Within rev-vdW-DF2, *CH2NH2 decomposition to *CH2 + *NH2 over the Ni/Si-terminated (010) facet of NiSi (lattice constants b < a < c) is found to have a C-N distance in the transition state (breaking bond) of 2.43 Å, a magnitude of the transition state's imaginary frequency (rigid slab) of 248 cm-1, a net Bader charge on the adsorbate in the transition state of -1.29 e and a zero-point correction to the forward barrier of -0.17 eV.